| Compound | Space group | Method | Formation energy from the elements [eV atom⁻¹] |
|---|---|---|---|
| cubic CaCu₃Ga₂Ta₂O₁₂ | Pn3̄ | r2SCAN+U | -2.28 |
| Y4Pd15In | P4/mmm | r²SCAN | -0.80 |
| trigonal SnP | P3̄m1 | r2SCAN+rVV10 | -0.01 |
| orthorhombic FrGdZnS₃ | Cmcm | r2SCAN+rVV10 | -1.74 |
| rhombohedral Zr₄C₃P | R3̄m | r²SCAN | -1.12 |
| trigonal Y₆MgSi₂Se₁₄ | P3 | r²SCAN | -1.68 |
| NaAgNpCl6 | P-31c | r2SCAN+rVV10 | -1.85 |
| hexagonal NbRhZn | P6̄2m | r²SCAN | -0.42 |